Simulation summary

formula  space group  method  result
MgSbO2Cl  P2_1/m  r2SCAN  density 4.33 g/cm³; energy above competing phases 20 meV/atom; cohesive energy 4.20 eV/atom
TmHfN2  P4/mmm  r2SCAN  density 12.52 g/cm³; energy above competing phases 57 meV/atom; states at Fermi level 0.19 per eV per atom
ZrIn3  I4/mmm  r2SCAN+rVV10  density 8.20 g/cm³; energy above competing phases -22 meV/atom; cohesive energy 3.84 eV/atom; states at Fermi level 0.32 per eV per atom
ScMnRh2  P4/mmm  r2SCAN  density 8.36 g/cm³; energy above competing phases -12 meV/atom; cohesive energy 5.33 eV/atom; states at Fermi level 0.39 per eV per atom
Li2Ag2Ge  R-3m  r2SCAN  density 6.37 g/cm³; energy above competing phases 53 meV/atom; cohesive energy 2.76 eV/atom; states at Fermi level 0.22 per eV per atom
HfPtZn2  Fm-3m  r2SCAN  density 13.66 g/cm³; energy above competing phases 179 meV/atom; cohesive energy 4.26 eV/atom; states at Fermi level 0.31 per eV per atom
Bi6NpO12  R-3  r2SCAN  density 9.04 g/cm³; energy above competing phases -12 meV/atom; cohesive energy 4.44 eV/atom
cesium chlorochromate  P2_1/c  r2SCAN+rVV10  density 3.44 g/cm³; energy above competing phases 12 meV/atom; cohesive energy 4.32 eV/atom